Ni$_6$Sc$_2$Si(110) surface (C2/m), 8.6 Å thick by r2SCAN+rVV10 -> mean density of states in a window of roughly ±0.2 eV centred on E$_F$ 0.675 states/eV per atom
PdCu (R-3m), (11-20) surface, 9.4 Å film by PBEsol (remark: doubtful) -> mean density of states in a window of roughly ±0.2 eV centred on E$_F$ 0.507 states/eV per atom